titanium aluminide (TiAl) [#123], L10 structure, in compression along [100], other stresses relaxed by DFT-r2SCAN (remark: run without spin, though a magnetic state lies lower at the highest stress) -> true compressive stress (at 12% compressive strain) 10.6 GPa, true compressive stress (at 14% compressive strain) 11.1 GPa, true compressive stress (at 16% compressive strain) 10.7 GPa
gallium(III) oxide (Ga2O3) [#12], β-gallia-type structure, axes b < c < a, β = 104°, in compression along [001], other stresses relaxed by RPBE -> true compressive stress (at 0.8% compressive strain) 1.66 GPa, true compressive stress (at 2% compressive strain) 4.17 GPa, true compressive stress (at 4% compressive strain) 8.58 GPa, true compressive stress (at 6% compressive strain) 13.0 GPa, true compressive stress (at 8% compressive strain) 17.7 GPa, true compressive stress (at 10% compressive strain) 22.6 GPa